Calculated properties

- α-In2Se3-type monolayer In2SSe2 (S-In-Se-In-Se, bottom to top), fixed-lattice homogeneous reversal starting from fourfold metal below and sixfold above, s the path length over all atoms, polar form whose fourfold metal lies below: r2SCAN+rVV10 (remark: not checked against measurements) energy relative to the start at s = 2.63 Å -19.9 meV per 5-atom cell, energy relative to the start at s = 3.04 Å 2.7 meV per 5-atom cell, energy relative to the start at s = 3.43 Å 25.1 meV per 5-atom cell, energy relative to the start at s = 3.81 Å 31.8 meV per 5-atom cell, energy relative to the start at s = 4.2 Å 24.6 meV per 5-atom cell, energy relative to the start at s = 4.58 Å 12.8 meV per 5-atom cell
- the reaction Al(acac)Cl* → AlCl* + acac* on Al/Ru-terminated RuAl(110), acac: acetylacetonate: RPBE//rev-vdW-DF2 (remark: DFT didn't follow the whole path) activation barrier from the adsorbed reactant 0.61 eV
- amorphous In-Ga-Zn oxide (In:Ga:Zn = 3:1:2), In atom (bonded to 5 O; to 7 O without the defect; 2.63 Å from the defect) at an O vacancy (charge +2; the missing O was bonded to 2 In, 1 Ga and 1 Zn; nearest metals In at 2.0 Å, Ga at 2.1 Å, In at 2.6 Å, Zn at 2.8 Å and Zn at 3.2 Å): LAK on r2SCAN geometries (remark: such values missed their lab check, which had only other elements; a learned potential made the glass; includes a lasting rearrangement of the glass) quadrupole coupling C_Q of ¹¹⁵In 283 MHz
- interstitial H near the interface of orthorhombic HfO2(100) on amorphous SiO2, 1.8 Å into the amorphous SiO2 from interface 1, bonded to 1 O at charge +1, bonded to 1 Si at charge -1: HSE (remark: one site in one model; shallow levels aren't counted) stable charge with the Fermi level at the VBM of orthorhombic HfO2 1 e, stable charge with the Fermi level at the CBM of orthorhombic HfO2 -1 e
- reaction Si2Cl6* → 2 SiCl3* on Ni-terminated δ-Ni2Si(100) (axes b < a < c) precovered with 3.8 CO per nm², in-plane cell area 1.05 nm²: harmonic transition-state theory on RPBE//rev-vdW-DF2 (remark: the layer rearranges into a higher form than its reference, and a lower one may exist; DFT didn't follow the whole path; may be too fast, as any rise to the separated fragments isn't counted; the reactant is unbound in this method, so this means little) log10 of the forward rate constant in s⁻¹ (200 °C) -15.2, log10 of the forward rate constant in s⁻¹ (300 °C) -10.4, log10 of the forward rate constant in s⁻¹ (400 °C) -7.0
- fluorinated monoclinic HfO2(-111), with 18.3 F per nm², surface O atom (bonded to 3 Hf; 3.1 Å below the adsorbate-free surface's top heavy atom) beside intact adsorbed Si(OEt)4, coverage 0.76 per nm²: r2SCAN+rVV10 (remark: the surface is metastable, as it has a lower form; a bond of the surface opens) shortest bond length O-Hf 2.01 Å, longest bond length O-Hf 2.17 Å
- Ga2O3 in the amorphous state, O atom (bonded to 3 Ga at 1.87 to 1.90 Å), melt-quench model no. 5, without defects: LAK on r2SCAN geometries (remark: such values missed their lab check; a learned potential made the glass) quadrupole coupling C_Q of ¹⁷O 5.80 MHz
- ordered Ge0.25Si0.75 (P-4m2, tetragonal), Co-for-Si substitution, at the 1c lattice site of an ordered alloy, surrounded by 4 silicon atoms averaging 2.36 Å from the site: DD-RSH-CAM (remark: this method missed its lab check on levels) classical barrier to nonradiative capture (electron capture at charge 0) 0.41 eV
- amorphous indium gallium zinc oxide with an atomic ratio of In:Ga:Zn = 5:1:6, In atom (bonded to 5 O; to 6 O without the defect; 2.54 Å from the defect) at an O vacancy holding one H (charge +1; as H on metal; the missing O was bonded to 3 In; nearest metals In at 2.1 Å, In at 2.3 Å, In at 2.5 Å, Zn at 3.4 Å and In at 3.5 Å): HSE06 on r2SCAN geometries (remark: such values missed their lab check, which had only other elements; a learned potential made the glass) quadrupole coupling C_Q of ¹¹⁵In 320 MHz
- NH2NH on Ru(10-15) in the presence of preadsorbed EtCp (1.8 ligands/nm²), in-plane cell area 1.69 nm²: RPBE//rev-vdW-DF2 (remark: the same calculation in rev-vdW-DF2 missed its lab check on clean surfaces; the clean surface was searched harder than the layer; the clean surface's cell may differ in width) change in adsorption energy from the clean surface (positive if weaker) 0.48 eV
- zinc-blende GaAs (F-43m), Be on Ga's site next to a vacancy of As, charge 0, Cs symmetry, local vibrational mode: the highest of 3: r²SCAN harmonic wavenumber 560 cm-1, harmonic wavenumber (64-site cell, one k-point) 563 cm-1
- C2H6* → 2 CH3* on W(110): rev-vdW-DF2 (remark: not checked against measurements) reaction energy (each species adsorbed separately) -0.98 eV
- HCOOH* + Cl* → HCOO* + HCl* on Ir(111) (7.8 Cl/nm² precoverage), in-plane cell area 1.03 nm²: r2SCAN+rVV10//rev-vdW-DF2 (remark: the same calculation in rev-vdW-DF2 missed its lab check on clean surfaces' barriers; the search may have missed a lower arrangement of the layer; it binds differently on the clean surface) energy of the transition state less that on the clean surface, both relative to the gas 1.84 eV
- MoP (P-6m2), free-standing 3.02 nm thick (0001) film, 19 atomic layers, both faces Mo-terminated, with 5.5 O atoms/nm² adsorbed in an ordered layer on the top face, 300 K, current along [1-100]: PBEsol on rescaled r2SCAN geometries (remark: not checked against measurements) ballistic conductance per width (Fermi level shifted by -0.2 eV) 22.3 G₀/nm, ballistic conductance per width (Fermi level shifted by -0.1 eV) 22.5 G₀/nm, ballistic conductance per width (Fermi level shifted by +0.1 eV) 21.3 G₀/nm, ballistic conductance per width (Fermi level shifted by +0.2 eV) 20.6 G₀/nm
- copper (Fm-3m, cubic), Rh on a lattice site: r²SCAN Bader charge of Rh -0.41 e, magnetic moment of Rh 0 μB, relaxation volume 3.1 Å³, shortest Rh-Cu distance 2.56 Å
- Rh(100) with adsorbed cyclo-C(CHCH)CHCHCHCH: rev-vdW-DF2 shortest bond from adsorbate C to surface Rh 2.01 Å, longest C-C bond length within the adsorbate 1.48 Å